Computed values

MgTeO4 in Pbcn by G0W0 from r2SCAN (with r2SCAN's spin-orbit coupling added) => smallest direct bandgap in single-shot GW (G₀W₀) with spin–orbit effects 5.00 eV, theoretical offset of the smallest direct gap above the band gap in G0W0 with SOC 0.04 eV
ordered MgGe0.5Si0.5N2 in I-4 by G0W0 from r2SCAN (with r2SCAN's spin-orbit coupling added) => smallest direct bandgap in single-shot GW (G₀W₀) with spin–orbit effects 5.51 eV, theoretical offset of the smallest direct gap above the band gap in G0W0 with SOC 0.11 eV
olivine-type Ca2SiSe4 by G0W0 from r2SCAN (with r2SCAN's spin-orbit coupling added) => smallest direct bandgap in single-shot GW (G₀W₀) with spin–orbit effects 4.38 eV, theoretical offset of the smallest direct gap above the band gap in G0W0 with SOC 0.00 eV
barium tellurate (BaTeO4) in Pbcn by G0W0 from r2SCAN (with r2SCAN's spin-orbit coupling added) => smallest direct bandgap in single-shot GW (G₀W₀) with spin–orbit effects 5.22 eV, theoretical offset of the smallest direct gap above the band gap in G0W0 with SOC 0.00 eV
cubic cadmium selenide in F-43m by G0W0 from r2SCAN (with r2SCAN's spin-orbit coupling added) => smallest direct bandgap in single-shot GW (G₀W₀) with spin–orbit effects 1.53 eV, theoretical offset of the smallest direct gap above the band gap in G0W0 with SOC 0.00 eV
AgZn2GaTe4 in Cm by G0W0 from r2SCAN (with r2SCAN's spin-orbit coupling added) => smallest direct bandgap in single-shot GW (G₀W₀) with spin–orbit effects 0.54 eV, theoretical offset of the smallest direct gap above the band gap in G0W0 with SOC 0.00 eV
Na2AgP in Cmcm by G0W0 from r2SCAN (with r2SCAN's spin-orbit coupling added) => smallest direct bandgap in single-shot GW (G₀W₀) with spin–orbit effects 1.48 eV, theoretical offset of the smallest direct gap above the band gap in G0W0 with SOC 0.11 eV
AgZn2InTe4 in I-4 by G0W0 from r2SCAN (with r2SCAN's spin-orbit coupling added) => smallest direct bandgap in single-shot GW (G₀W₀) with spin–orbit effects 1.19 eV, theoretical offset of the smallest direct gap above the band gap in G0W0 with SOC 0.00 eV
ordered MgSn0.5Si0.5N2 in I-42m by G0W0 from r2SCAN (with r2SCAN's spin-orbit coupling added) => smallest direct bandgap in single-shot GW (G₀W₀) with spin–orbit effects 3.62 eV, theoretical offset of the smallest direct gap above the band gap in G0W0 with SOC 0.53 eV
Sr4Ti3O10 in I4/mmm by G0W0 from r2SCAN (with r2SCAN's spin-orbit coupling added) => smallest direct bandgap in single-shot GW (G₀W₀) with spin–orbit effects 4.09 eV, theoretical offset of the smallest direct gap above the band gap in G0W0 with SOC 0.38 eV
ordered Mg0.5Hg0.5SiP2 in I-4 by G0W0 from r2SCAN (with r2SCAN's spin-orbit coupling added) => smallest direct bandgap in single-shot GW (G₀W₀) with spin–orbit effects 2.34 eV, theoretical offset of the smallest direct gap above the band gap in G0W0 with SOC 0.04 eV
RaIn2P2 in P63/mmc by G0W0 from r2SCAN (with r2SCAN's spin-orbit coupling added) => smallest direct bandgap in single-shot GW (G₀W₀) with spin–orbit effects 0.53 eV, theoretical offset of the smallest direct gap above the band gap in G0W0 with SOC 0.00 eV
Ca2CdSe3 in Cc by G0W0 from r2SCAN (with r2SCAN's spin-orbit coupling added) => smallest direct bandgap in single-shot GW (G₀W₀) with spin–orbit effects 3.76 eV, theoretical offset of the smallest direct gap above the band gap in G0W0 with SOC 0.00 eV
Ba3Zr2O7 in I4/mmm by G0W0 from r2SCAN (with r2SCAN's spin-orbit coupling added) => smallest direct bandgap in single-shot GW (G₀W₀) with spin–orbit effects 5.40 eV, theoretical offset of the smallest direct gap above the band gap in G0W0 with SOC 0.18 eV
Cd5OS4 in I-4m2 by G0W0 from r2SCAN (with r2SCAN's spin-orbit coupling added) => smallest direct bandgap in single-shot GW (G₀W₀) with spin–orbit effects 1.89 eV, theoretical offset of the smallest direct gap above the band gap in G0W0 with SOC 0.00 eV
Lu2Zr2O7 in C2/m by G0W0 from r2SCAN (with r2SCAN's spin-orbit coupling added) => smallest direct bandgap in single-shot GW (G₀W₀) with spin–orbit effects 6.40 eV, theoretical offset of the smallest direct gap above the band gap in G0W0 with SOC 0.26 eV
HgGa4As4Se in Cm by G0W0 from r2SCAN (with r2SCAN's spin-orbit coupling added) => smallest direct bandgap in single-shot GW (G₀W₀) with spin–orbit effects 0.86 eV, theoretical offset of the smallest direct gap above the band gap in G0W0 with SOC 0.00 eV
ordered MgSn0.5Si0.5P2 in I-4 by G0W0 from r2SCAN (with r2SCAN's spin-orbit coupling added) => smallest direct bandgap in single-shot GW (G₀W₀) with spin–orbit effects 2.56 eV, theoretical offset of the smallest direct gap above the band gap in G0W0 with SOC 0.00 eV
GaAl2N3 in Cm by G0W0 from r2SCAN (with r2SCAN's spin-orbit coupling added) => smallest direct bandgap in single-shot GW (G₀W₀) with spin–orbit effects 5.23 eV, theoretical offset of the smallest direct gap above the band gap in G0W0 with SOC 0.00 eV
CaMgSn2As4 in I-4 by G0W0 from r2SCAN (with r2SCAN's spin-orbit coupling added) => smallest direct bandgap in single-shot GW (G₀W₀) with spin–orbit effects 1.38 eV, theoretical offset of the smallest direct gap above the band gap in G0W0 with SOC 0.00 eV
Li5TaO5 in C2/m by G0W0 from r2SCAN (with r2SCAN's spin-orbit coupling added) => smallest direct bandgap in single-shot GW (G₀W₀) with spin–orbit effects 6.50 eV, theoretical offset of the smallest direct gap above the band gap in G0W0 with SOC 0.18 eV
β-lanthanum scandium borate in R32 by G0W0 from r2SCAN (with r2SCAN's spin-orbit coupling added) => smallest direct bandgap in single-shot GW (G₀W₀) with spin–orbit effects 8.13 eV, theoretical offset of the smallest direct gap above the band gap in G0W0 with SOC 0.32 eV
fluorite zirconia by G0W0 from r2SCAN (with r2SCAN's spin-orbit coupling added) => smallest direct bandgap in single-shot GW (G₀W₀) with spin–orbit effects 5.63 eV, theoretical offset of the smallest direct gap above the band gap in G0W0 with SOC 0.34 eV
germanium disulfide (GeS2) in I-42d by G0W0 from r2SCAN (with r2SCAN's spin-orbit coupling added) => smallest direct bandgap in single-shot GW (G₀W₀) with spin–orbit effects 4.31 eV, theoretical offset of the smallest direct gap above the band gap in G0W0 with SOC 0.00 eV